Simulation summary

r2SCAN+rVV10 run on Sn2ClF5 [P1, triclinic] finished: crystallographic density D_x = 4.55 g/cm^3, energy relative to competing phases = 21 meV per atom, E_coh per atom = 3.98 eV atom⁻¹
DFT-r2SCAN run on MoAs2Se [P-1, triclinic] finished: crystallographic density D_x = 6.36 g/cm^3, energy relative to competing phases = 26 meV per atom, E_coh per atom = 3.83 eV atom⁻¹, electronic density of states at the Fermi level N(E_F) = 0.11 per eV per atom
DFT-r2SCAN run on PbHf7Zr8O32 (lead hafnium zirconium oxide) [I-42m, tetragonal] finished: crystallographic density D_x = 8.25 g/cm^3, energy relative to competing phases = 42 meV per atom, E_coh per atom = 7.38 eV atom⁻¹
DFT-r2SCAN run on intermetallic Pt3AgSn4 [P-3m1, trigonal] finished: crystallographic density D_x = 11.56 g/cm^3, energy relative to competing phases = 47 meV per atom, E_coh per atom = 4.54 eV atom⁻¹, electronic density of states at the Fermi level N(E_F) = 0.41 per eV per atom